DFT results

Calculations on cubic perovskite LaAlO3 ([111] axis strained uniaxially by +3%) with HSE06@PBE yield a calculated energy band gap of 5.07 eV. In the lab, unstrained LaAlO3 (perovskite, R-3c) shows a band gap of 5.6 eV. Calculations on Hf2ZrTiSi4 [Pm] (-1.6% biaxial strain in the (010) plane) with r2SCAN meta-GGA yield a lattice parameter along the a axis of 5.115 Å, a length of lattice vector b of 3.784 Å, a unit cell dimension c of 6.721 Å, a ρ of 7.766 g/cc, an average nearest-neighbor distance of 2.545 Å and a minimum first-shell coordination distance d_min of Si of 2.428 Å. Calculations on orthorhombic WTe2 (tungsten telluride) [Pmn21] with r2SCAN+D3(BJ) yield a largest W–ligand distance in the first coordination shell of 2.844 Å. Calculations on tetragonal ZrGeO4 [P-421m] with DFT (PBEsol) yield a total (electronic + ionic) dielectric constant of 41.9. With DFT (PBEsol), we obtain for hexagonal Pb2Bi intermetallic [P6/mmm] an elastic stiffness coefficient c11 of 66.90 GPa, an elastic stiffness coefficient c12 of 62.19 GPa, an elastic stiffness coefficient c13 of 29.36 GPa, an elastic stiffness coefficient c33 of 81.76 GPa and an elastic stiffness coefficient c44 of -11.45 GPa. With LAK, we obtain for rhombohedral AlB3N4 [R3m] (external pressure of 3 GPa) an electron effective mass of 0.48 m0. Calculations on a sheet of ZrSSe with HSE03 (remark: doubtful) yield a VBM depth below vacuum of 6.13 eV. Calculations on cubic Al3Fe intermetallic [Pm-3m] ((110) biaxial strain, ε = -1.2%) with DFT (PBE) (remark: doubtful) yield an average DOS within approximately ±0.2 eV of the Fermi level of 0.732 states/eV per atom, an average Fermi velocity of 3.683 10⁵ m/s, an energy relative to the unstrained structure of 3.165 meV atom⁻¹ and a mean biaxial stress (tension positive) of -3.144 GPa. Calculations on TiCoCu2 [Pmmm] (+1.5% uniaxial strain along [100]) with DFT (PBEsol) yield an average DOS within approximately ±0.2 eV of the Fermi level of 0.683 states/eV per atom, an average Fermi velocity of 2.932 10⁵ m/s, a spin polarisation near the Fermi level of -24.15 % and a maximum site-projected spin moment of 0.657 μB. Calculations on hexagonal MoSeTe [P63mc] (external pressure of 4 GPa) with DFT-LDA yield an electron effective mass of 0.46 m0. With DFT-LDA, we obtain for tetragonal ordered Mg0.5Zn0.5Se [P4/mmm] an average Fermi velocity of 3.428 10⁵ m/s. With GLLB-SC, we obtain for hexagonal ordered ScGa0.5Al0.5O3 [P-6m2] (external pressure of 8 GPa) an electron effective mass of 0.66 m0. With r2SCAN meta-GGA, we obtain for trigonal In2GaAl3N6 (indium gallium aluminum nitride) [P31m] a hole effective mass m_h* harmonically averaged over directions of 0.521 m0. With DFT (PBE), we obtain for rhombohedral PbSnCl4 (lead tin chloride) [R-3m] ((11-20) biaxial strain, ε = -1.2%) an average volume per atom of 28.5 A^3/atom. With PET-OMat-S (machine-learned potential), we obtain for La2Co3 [Cmce] (+2.4% uniaxial strain along [001], other dimensions held) an energy relative to the unstrained structure of 2.699 meV atom⁻¹ and a longitudinal stress in uniaxial tension (+) or compression (−) of 1.881 GPa. With DFT (PBE), we obtain for orthorhombic AuGaPAs [Pmm2] a ΔE_f of -0.05 eV/atom. With HSE06@PBE, we obtain for orthorhombic GeSi2O6 [C222] a calculated energy band gap of 6.41 eV. Calculations on tetragonal YSc4N5 (yttrium scandium nitride) [I4/m] with r2SCAN meta-GGA (remark: doubtful) yield an electron effective mass of 0.24 m0. Calculations on rhombohedral ordered Na0.6Li0.4F [R-3m] ([0001] axis strained uniaxially by +1.5%) with PET-MAD-S 1.6 (machine-learned potential) yield an energy relative to the unstrained structure of 0.714 meV atom⁻¹ and a longitudinal stress in uniaxial tension (+) or compression (−) of 1.440 GPa. Calculations on Ge3N4 [P31c] (-0.8% biaxial strain in the (0001) plane) with DFT (PBE) yield an electron effective mass of 0.25 m0. With DFT (PBE), we obtain for rhombohedral Al4C3 [R-3m] a ΔE_f of -0.14 eV/atom. Experimentally, it has a formation enthalpy of -209 kJ/mol (298 K). Calculations on monoclinic ordered Sc0.6In0.2Al0.2N [C2/c] with r2SCAN+rVV10 (remark: doubtful) yield a hole effective mass m_h* harmonically averaged over directions of 0.494 m0. Calculations on trigonal VWS3Te [P3m1] with DFT (PBE) yield a calculated energy band gap of 0.00 eV. With EAM (force field), we obtain for Fe2Co3Ag3 [P4mm] (remark: without LO-TO splitting) a highest Γ-point phonon frequency of 264 1/cm.